Calculated properties

The C_Ni–H_i pair (with C off-center) in nickel monosilicide (NiSi) (space group Pnma) (MnP type structure, 96-site supercell, 2.28 Å apart, sharing no host neighbours, C beside 4 Si and 1 Ni, H beside 2 Ni and 1 Si) was studied in r²SCAN, where its relaxation volume difference ΔΩ_rel (pair minus sum of isolated defects) equals -0.3 Å^3, its maximum displacement d_max of the host atoms equals 0.55 Å, its q_Bader(C) equals -2.52 e, its minimum C-Si distance equals 1.90 Å, its displacement of C from the ideal lattice site equals 0.92 Å and its q_Bader(H) equals -0.43 e. Within r²SCAN, the interstitial-substitutional C-F pair, with F replacing Ir and displaced from the ideal lattice site, in iridium (Ir) (space group Fm-3m) (108-site supercell, 3.89 Å apart, sharing no host neighbours, C beside 6 Ir, F beside 3 Ir) is found to have a relaxation volume difference ΔΩ_rel (pair minus sum of isolated defects) of -0.2 Å^3, a maximum displacement d_max of the host atoms of 0.13 Å, a q_Bader(C) of -0.62 e, a minimum C-Ir distance of 2.01 Å, a q_Bader(F) of -0.66 e and a minimum F-Ir distance of 2.30 Å.